First-principles data

[HSE06] KLu5S8 [C2/m]: calculated band gap = 2.95 eV
[HSE06] Ca5Si2Te2 [Cmce]: calculated band gap = 1.46 eV
[r2SCAN] Y2AsS [R-3m]: calculated band gap = 0.00 eV
[r2SCAN+rVV10] C9H5Cl2NO [P2/c]: calculated band gap = 2.33 eV
[r2SCAN] La5Al3 [I4/mcm]: calculated band gap = 0.00 eV
[r2SCAN] ScMgNb [P4/nmm]: calculated band gap = 0.00 eV
[r2SCAN] BaSrSi [Pnma]: calculated band gap = 0.16 eV
[HSE06] KHfS2F [P21/m]: calculated band gap = 2.75 eV
[HSE06] Li3SmY2Se6 [C2/m] (remark: 4f levels left out): calculated band gap = 2.32 eV
[r2SCAN+rVV10] Cs3Pd2Br7 [I4/mmm]: calculated band gap = 0.32 eV
[HSE06] BaMgGeS4 [Fdd2]: calculated band gap = 3.88 eV
[HSE06] PuFeH4 [Cmcm]: calculated band gap = 0.00 eV